Calculated properties

We ran transition-state theory on HSE06-D3(BJ)//r²SCAN+rVV10 on H2 adsorbed on a full inhibitor layer of trimethoxy(propyl)silane (bound by Si(nPr)(OMe)3 + H* → SiC5H13O2* + CH4O; 2.0 per nm²) on a-WO3 with 4.1 OH/nm² (W native oxide model) (A = 1.46 nm² per cell) (remark: r2SCAN+rVV10 missed its lab check on layers' densities and losses; one patch of a glass that a learned potential made) and found that its log10 of the first-order rate constant for molecular desorption in s⁻¹ at 150 °C is 12.8, its log10 of the first-order rate constant for molecular desorption in s⁻¹ at 250 °C is 12.8, its log10 of the first-order rate constant for molecular desorption in s⁻¹ at 350 °C is 12.8 and its log10 of the first-order rate constant for molecular desorption in s⁻¹ at 450 °C is 12.7.